(11-20) CeAl2Ge2 surface (space group P-3m1), 8.5 Å thick; DFT-r2SCAN; theoretical E_gap: 0.00 eV
(100) WAg surface (space group Cmme), 9.4 Å thick; DFT (LDA); theoretical E_gap: 0.00 eV
(100) Be4B surface (space group P4/nmm), 5.0 Å thick; HISS; theoretical E_gap: 0.00 eV
(100) Pt2Al surface (space group Pnma), 10.8 Å thick; DFT-PBEsol; theoretical E_gap: 0.00 eV
Sn3Cu2Ag (space group R-3c); DFT-HSE06; theoretical E_gap: 0.00 eV
Mg5Zn4Al4 (space group I4/m), (101) surface, 11.3 Å film; DFT-r2SCAN; theoretical E_gap: 0.00 eV
tetragonal KN3; rSCAN; theoretical E_gap: 4.62 eV
(110) Ni3Sn2Sb surface (space group Cmcm), 5.9 Å thick; r²SCAN+rVV10; theoretical E_gap: 0.00 eV
(100) LaNi2SbN surface (space group Cmcm), 3.8 Å thick; DFT-PBEsol; theoretical E_gap: 0.00 eV
(100) MgCu5 surface (space group C2/m), 15.5 Å thick; DFT-r2SCAN; theoretical E_gap: 0.00 eV
(11-20) La6RhCo2 surface (space group P-31m), 3.5 Å thick; HISS; theoretical E_gap: 0.00 eV
Sc4Tl3InSe8 (space group R-3m); GW (G0W0 from r²SCAN); theoretical E_gap: 0.98 eV
Mg3ZnCd2S4Se2 (space group P1); DFT-PBEsol; theoretical E_gap: 2.03 eV
NiSiGe (space group P4/mmm); DFT-HSE06; theoretical E_gap: 0.00 eV
(110) SrAuAs surface (space group I41md), 6.2 Å thick; HLE17; theoretical E_gap: 0.72 eV
Mn3FePt2Al6 (space group I4mm); PBEsol+DMFT; theoretical E_gap: 0.00 eV